Computed values

With r2SCAN, we obtain for the cubic AlP (110) surface (11.7 Å thick layer) an ionization potential of 6.00 eV. Calculations on the corundum-type In2O3 (0001) surface (7.3 Å thick layer) with PBE yield an E_vac − E_CBM of 4.99 eV. Experimentally, In2O3 (Ia-3) has an electron affinity of 4.5 eV. With HSE06+D3(BJ), we obtain for monoclinic InAl7P3As2Sb3 (space group Pm, No. 6) (remark: doubtful: it includes the strain energy of another functional's geometry) an enthalpy of mixing ΔH_mix from the Pm end members In8P3As2Sb3 and Al8P3As2Sb3 of 11.63 meV/atom. With LDA, we obtain for rhombohedral Mn2LaGe (space group R-3m, No. 166) a computed bandgap of 0.00 eV. With PBE+D3(BJ), we obtain for a 2D sheet of trigonal BeCl2 (space group P-3m1, No. 164) (3L) an ionization potential of 7.57 eV. Calculations on a Ga_Se⁰ center (site 1 of 3) in trigonal Ga4Se3S (space group P3m1, No. 156) (32-atom host supercell, chemical potentials taken from the elemental phases) with PBE+D3(BJ) yield an E_f of 2.93 eV. Calculations on trigonal BiInAuNi2 (space group P3m1, No. 156) with PBE yield a N(E) within ~0.4 eV of EF of 0.450 states/eV per atom. Calculations on the rhombohedral CaGeSi (11-20) surface (space group R3m, No. 160) (5.9 Å thick layer) with r2SCAN yield a vacuum work function of 3.64 eV. Calculations on rhombohedral AlSc2Y2N5 (space group R3m, No. 160) with RPBE yield a computed energy separation between the highest filled and lowest empty states of 0.171 eV. With PBE+D3(BJ), we obtain for a V_In⁰ center (next to 1 Ga and 3 S) in trigonal GaInSSe (space group P3m1, No. 156) (32-atom host supercell, chemical potentials taken from the elemental phases) an E_f of 3.27 eV. With PBEsol, we obtain for orthorhombic Nb2O5 (space group Pmmn, No. 59) a computed lowest direct bandgap of 2.694 eV. When Nb2O5 (orthorhombic, Pbam) is measured, the band gap is 3.5 eV. With PBE, we obtain for a Sn_As center in hexagonal AgEuAs (space group P6_3/mmc, No. 194) (with 25% tin) (remark: doubtful) a N(E) within ~0.4 eV of EF of 0.940 states/eV per atom and an electron spin polarization in an energy window around EF of 88.07 %. With r2SCAN, we obtain for the rhombohedral B2AsSb (11-20) surface (space group R3m, No. 160) (8.9 Å thick layer) an ionization potential of 5.03 eV. With r2SCAN, we obtain for rhombohedral Si2CGe (space group R3m, No. 160) a N(E) within ~0.4 eV of EF of 0.084 states/eV per atom. With LDA, we obtain for TiS (space group P-6m2) (remark: doubtful) a N(E) within ~0.2 eV of EF of 0.198 states/eV per atom. With PBE, we obtain for a neutral Fe-on-Co antisite in Fe7Co (space group Im-3m) (32-atom cell) a N(E) within ~0.4 eV of EF of 0.793 states/eV per atom, an electron spin polarization in an energy window around EF of 11.61 % and a maximum local spin moment of 2.508 μ_B. With LDA, we obtain for a 2D sheet of monoclinic MoTaS2Te2 (space group Cm, No. 8) (1-layer-thick film) (remark: doubtful) a vacuum work function of 4.97 eV. Calculations on the (100) surface of TiNbO4 (space group I-4m2) (7.8 Å film) with r2SCAN yield a total magnetic moment per atom of 0.01 μ_B/atom. Calculations on the trigonal Ge3SSeTe (11-20) surface (space group P3m1, No. 156) (4.0 Å thick layer) with r2SCAN yield an E_vac − E_CBM of 3.84 eV. With PBE, we obtain for a Nb_Ti center in cubic TiH2 (1/8 substitution) a lattice parameter a of 4.442 Å, a mean dopant–neighbour distance over the 8 closest atoms of 1.951 Å and a per-atom volume change ΔV/V0 of 1.331 %. With r2SCAN, we obtain for ZrMoIr2Si2 (space group Pmn21) a N(E) within ~0.4 eV of EF of 0.505 states/eV per atom. Calculations on the orthorhombic TaTiSi4 (010) surface (space group Amm2, No. 38) (3.5 Å thick layer) with PET-OMat-S (machine-learned potential) yield a specific surface energy of 1.94 J m-2. With PBE, we obtain for the orthorhombic PdS2 (010) surface (space group Pbca, No. 61) (5.6 Å thick layer) an ionization potential of 5.50 eV. Calculations on the lonsdaleite Ge (11-20) surface (d_slab = 8.1 Å, hydrogen termination) with PBEsol yield an E_vac − E_CBM of 3.37 eV. With PBEsol, we obtain for a slab model of the (001) surface of ZrHfSi2 (approximately 12 Å thick, indexed in the unit cell of the ordered structure) a lattice parameter a of 6.452 Å, a b-axis lattice constant of 6.882 Å, an average nearest-neighbor distance of 2.543 Å and an out-of-plane distance between the outermost atoms of 11.03 Å. Calculations on a V_Ga⁰ center (4-fold site) in β-Ga2O3 (space group C2/m, No. 12) (cell size N_atoms = 30) with PBE yield a total spin magnetic moment of the cell of 3 μ_B and a maximum local spin moment of 0.432 μ_B. Calculations on a 2D sheet of orthorhombic MoWSe4 (space group Pmma, No. 51) (2L) with optB88-vdW yield an ionization potential of 5.19 eV. Calculations on the hexagonal delafossite ScCuO2 (11-20) surface (8.0 Å thick layer) with PBEsol yield an E_vac − E_CBM of 2.10 eV. Calculations on rhombohedral AgCu3O2 (space group R-3m, No. 166) with PBE+U (remark: doubtful: it relaxed to a cell whose proportions differ from the given one's by over 8%) yield a CBM effective mass of 3.89 m_e. Calculations on monoclinic NiFeSi2 (space group P2_1, No. 4) with PET-OMat-S (machine-learned potential) yield a wavenumber of the lowest-lying optical phonon at the Brillouin zone centre (negative if imaginary) of 173.4 cm^-1. With PBEsol, we obtain for the cristobalite-like GeSe2 (110) surface (space group I-42d, No. 122) (10.2 Å thick layer) a specific surface energy of 0.52 J m-2. With PET-OMAD-S (machine-learned potential), we obtain for a neutral Ti-on-Hf antisite in HfTi2N3 (space group I4/mmm) (30-atom cell, from the pure elements) an E_f of -0.05 eV.